DFT results

SrRhGeH in P4/mmm / r²SCAN / mass per unit volume: 5.98 g/cm^3 / energy relative to competing phases: 13 meV per atom / crystal binding energy relative to isolated atoms: 4.13 eV atom⁻¹ / D(EF): 0.18 per eV per atom
GeS in No. 12 / r2SCAN+rVV10 / mass per unit volume: 3.55 g/cm^3 / energy relative to competing phases: 72 meV per atom / crystal binding energy relative to isolated atoms: 3.80 eV atom⁻¹ / D(EF): 0.03 per eV per atom; vs measured: GeS (Pnma): cohesive energy 715 kJ/mol (heats of formation); GeS (amorphous): density 3.31 g/cm³ (red-brown form, specific gravity)
Ni2O3 in C2/m / r2SCAN+U / bulk elastic modulus: 136 GPa
GeSe in No. 36 / r²SCAN / high-frequency dielectric constant ε∞ (r2SCAN): 23.83
PdPtSe2 in No. 160 / rev-vdW-DF2 / volume per atom: 19.7 Å³/atom
Co2Ga3 in No. 164 / r²SCAN / mass per unit volume: 8.06 g/cm^3 / energy relative to competing phases: 33 meV per atom / crystal binding energy relative to isolated atoms: 3.76 eV atom⁻¹ / D(EF): 0.62 per eV per atom
MgGe2F6 in Pmn21 / r2SCAN+rVV10 / ΔHf: -2.76 eV atom⁻¹
MnFe8Rh3 in Pmmm / r²SCAN / ΔHf: -0.14 eV atom⁻¹